Calculated properties

Compound; Space group; Method; Remark; Energy of mixing from LaPt4Al3 and LaPd4Al3 in the R-3m structure [meV/atom]
La2Pd5Pt3Al6; Pm; AM05; doubtful: it includes the strain energy of another functional's geometry; 24.50